First-principles data

Ni5Pt7 in C2/m, monoclinic / r2SCAN / density of states at the Fermi level: 0.92 per eV per atom
CaYPdAu in Amm2, orthorhombic / r2SCAN / density of states at the Fermi level: 0.58 per eV per atom
SrCdGa3 in I-4m2, tetragonal / r2SCAN / density of states at the Fermi level: 0.23 per eV per atom
Ba2Au3InBi4 in P-4m2 / r²SCAN+rVV10 / density of states at the Fermi level: 0.29 per eV per atom